B2GP-PLYP-D3(BJ)//ωB97X-D3(BJ) gives the gas-phase ion-pair formation e⁻ + BOBr → BBr⁺ + O⁻ + e⁻ (remark: not checked against measurements) a thermochemical threshold at 0 K of 16.49 eV.
PBE0-D3(BJ)//ωB97X-D3(BJ) gives the gas-phase dissociative ionization e⁻ + GaMe2(PH3) → GaMe(PH3)⁺ + CH3 + 2 e⁻ (remark: not checked against measurements) a thermochemical threshold at 0 K of 8.46 eV.
ωB97M-V//ωB97X-D3(BJ) gives gas-phase negative ion formation via e⁻ + POF → PO⁻ + F (remark: not checked against measurements) a thermochemical threshold at 0 K of 4.63 eV.
ωB97M-V//ωB97X-D3(BJ) predicts that the dissociative (e,2e) ionization of gas-phase CF<sub>3</sub>CH<sub>2</sub>I to CH<sub>2</sub>I⁺ and neutral CF<sub>3</sub> (parent molecule: 1,1,1-trifluoro-2-iodoethane) has a thermochemical threshold at 0 K of 12.53 eV.
CCSD(T)//ωB97X-D3(BJ) gives the electron-induced loss of a singly charged fluorine cation from gas-phase PbF<sub>2</sub> leaving neutral PbF and 2 free electrons (remark: not checked against measurements) a thermochemical threshold at 0 K of 21.80 eV.
B2GP-PLYP-D3(BJ)//ωB97X-D3(BJ) predicts that the gas-phase ion-pair formation e⁻ + GaMe3(PH3) → GaMe2(PH3)⁺ + CH3⁻ + e⁻ (remark: not checked against measurements) has a thermochemical threshold at 0 K of 8.39 eV.
B2GP-PLYP-D3(BJ)//ωB97X-D3(BJ) gives the gas-phase ion-pair formation e⁻ + BH2(tBu) → BH(tBu)⁺ (rearranged) + H⁻ + e⁻ (remark: not checked against measurements) a thermochemical threshold at 0 K of 9.69 eV.
PBE0-D3(BJ)//ωB97X-D3(BJ) predicts that the gas-phase ion-pair formation e⁻ + Htriaz → (CH3)2CHNHNNC(CH3)2⁺ + H⁻ + e⁻ (parent molecule: 1,3-diisopropyltriazene) (remark: not checked against measurements) has a thermochemical threshold at 0 K of 8.56 eV.